Computed values

GeSi7O16 (No. 152) by DFT-HSE06 -> calculated band gap including spin-orbit coupling 7.30 eV